First-principles data

Compound; Space group; System; experiment; Theory; Remark; Result
trigonal HfZr2S6; P-3m1, no. 164; -2.4% biaxial strain in the (10-10) plane; -; DFT-LDA; -; "energy relative to the unstrained structure 12.89 meV atom⁻¹; average in-plane stress (tensile positive) -4.691 GPa"
monoclinic ScAl5N6; C2/m, no. 12; -1% uniaxial strain along [010]; -; mBJ; doubtful; electron band mass 0.61 m₀
tetragonal Cs2ZrF4Cl2; P4/mmm, no. 123; -; -; PET-MAD-S 1.6 (machine-learned potential); "doubtful: it relaxed to a cell whose proportions differ from the given one's by over 8%; without LO-TO splitting"; top zone-centre optical mode 568 cm^-1
tetragonal Ba2ZrTe4; I4/mmm, no. 139; -; -; PET-OMat-S (machine-learned potential); -; elastic tensor component C44 9.08 GPa
monoclinic CoPt3Ni4Si8; Cm, no. 8; -1.5% uniaxial strain along [001]; -; SevenNet-0 (machine-learned potential); -; volume 13.3 A^3/atom
orthorhombic Ti4V4CN7; Amm2, no. 38; -; -; r²SCAN+rVV10; doubtful: it includes the strain energy of another functional's geometry; formation energy per atom -1.56 eV/atom
IrPdCo2Ge4; Pm; -; -; GGA-PBE; -; "ρ 9.856 g/cc; mean nearest-neighbor separation 2.420 Å; lattice parameter a 5.498 Å; b 3.473 Å; unit cell dimension c 6.239 Å; conventional-cell β 90.23 °"
cubic TaFe3; Fm-3m, no. 225; -; -; MACE-MPA-0 (machine-learned potential); -; wavenumber of the lowest-lying optical phonon at the Brillouin zone centre (negative if imaginary) 175.7 cm^-1
RbLiTa2O6; Pmm2; -1% uniaxial strain along [100]; -; PET-OMAD-S (machine-learned potential); -; volume 12.7 A^3/atom
Li6LaYP4; P2/m; -; -; GGA-PBE; doubtful; electron band mass 0.28 m₀
tetragonal Fe3Co2Ni; P4/mmm, no. 123; -; -; MEAM (force field); without LO-TO splitting; top zone-centre optical mode 282 cm^-1
SiGe3O8; Immm; at 6 GPa; -; HSE06@PBE; -; theoretical direct band gap 4.511 eV
AuCuSn2; P-3m1; +3% uniaxial strain along [0001]; -; LDA (VWN); -; "DOS within ~0.2 eV of EF 0.336 states/eV per atom; mean Fermi velocity ⟨vF⟩ 10.99 10⁵ m/s"
trigonal LiAlS2; P3m1, no. 156; +3% biaxial strain in the (0001) plane; -; PET-OMat-S (machine-learned potential); -; wavenumber of the lowest-lying optical phonon at the Brillouin zone centre (negative if imaginary) 98.76 cm^-1
wurtzite GaAs; P63mc, no. 186; -; -; GFN1-xTB (tight binding); -; wavenumber of the lowest-lying optical phonon at the Brillouin zone centre (negative if imaginary) 47.02 cm^-1
rhombohedral Pd3Cu3Sn2; R3m, no. 160; -; -; GGA-PBE; -; volume 15.6 A^3/atom
tetragonal AgLaW2Se8; I-4, no. 82; -; -; GGA-PBEsol; -; volume 25.8 A^3/atom
GaAl2Sb3; P3m1; +1.6% biaxial strain in the (10-10) plane; -; PET-OMAD-S+D3(BJ) (machine-learned potential); -; wavenumber of the lowest-lying optical phonon at the Brillouin zone centre (negative if imaginary) 42.14 cm^-1
TaMo3S7Te; Cm; -0.5% biaxial strain in the (100) plane; -; r²SCAN+rVV10; -; DOS within ~0.4 eV of EF 0.238 states/eV per atom
orthorhombic Ag5CuSn2; Pmm2, no. 25; -2% biaxial strain in the (010) plane; -; PET-OMat-S (machine-learned potential); -; "energy relative to the unstrained structure 3.210 meV atom⁻¹; average in-plane stress (tensile positive) -1.421 GPa"
tetragonal ordered Ga0.5Al0.5Sb; P-4m2, no. 115; -; -; DFT-LDA; -; theoretical direct band gap 0.522 eV
chalcopyrite AgGaS2; I-42d, no. 122; -; band gap = 2.76 eV (chalcopyrite); GGA-PBEsol; doubtful; theoretical energy band gap 0.92 eV
hexagonal ZrSiC2; P63mc, no. 186; -; -; GGA-PBEsol; -; hole eff. mass (directional harmonic avg.) 0.709 m₀
H2ZnO2; -; isolated sheet, +0.5% biaxial strain in its plane; -; HSE; -; theoretical energy band gap 3.91 eV